1. Cu10HfCa in Pmmm, no. 47: r²SCAN mean Ca Bader volume 13.1 Å^3, mean Hf Bader volume 15.1 Å^3, mean Cu Bader volume 14.1 Å^3